DFT results

* zinc-blende GaAs, Ca_i diffusion, path: the lowest for long-range travel, charge +2: PBEsol (remark: the same calculation in r2SCAN missed its lab check) lowest principal value of the elastic dipole difference, saddle point minus orientation-averaged ground state (positive = expansive) -5.6 eV, middle principal value of the elastic dipole difference between the transition state and the orientational average of the ground state, positive for expansion 7.3 eV, largest eigenvalue of ΔP_ij = P_ij(saddle) − ⟨P_ij(ground state)⟩ averaged over orientations (positive for lattice expansion) 7.3 eV